formula & symmetry & method & result \\
\hline
AgMnHF6 & P1 & r²SCAN+U & site moments (Ag) -0.52 μB; site moments (Mn) 3.13 μB \\
orthorhombic PdMnAs & No. 62 & r2SCAN & site moments (Mn) 4.08 μB; site moments (As) -0.10 μB \\
monoclinic MoK$_{2}$I$_{4}$Cl$_{2}$ & No. 12 & r²SCAN+U+rVV10 & site moments (Mo) 1.53 μB \\
monoclinic Zn$_{2}$IrSr$_{6}$ & No. 14 & r2SCAN & site moments (Ir) 0.04 μB; site moments (Zn) 0.07 μB \\
monoclinic CrFeKS$_{3}$ & No. 11 & r2SCAN & site moments (Fe) 3.19 μB; site moments (Cr) -2.70 μB \\
trigonal NpGaYO$_{6}$ & No. 163 & r2SCAN & site moments (Np) 1.03 μB; site moments (O) -0.04 μB \\
Tutton salt Tl$_{2}$Ni(SO$_{4}$)$_{2}$·6H$_{2}$O & - & r²SCAN+U & site moments (Ni) 1.73 μB \\
rhombohedral ZnCd$_{3}$Cs$_{2}$F$_{12}$ & No. 166 & r2SCAN & site moments (Cd) 0.11 μB; site moments (Zn) 0.26 μB \\
hexagonal Rh$_{3}$Lu$_{5}$ & No. 193 & r2SCAN & site moments (Rh) 0.03 μB \\
rhombohedral Cr$_{3}$MnNa$_{3}$S$_{8}$ & No. 166 & r2SCAN & site moments (Mn) 3.20 μB; site moments (Cr) 2.77 μB \\
TlCoPaSe3 & Cmcm & r²SCAN+rVV10 & site moments (Co) 1.83 μB; site moments (Pa) -0.66 μB \\
Pt2VSe6 & P21/m & r²SCAN+rVV10 & site moments (V) 1.32 μB \\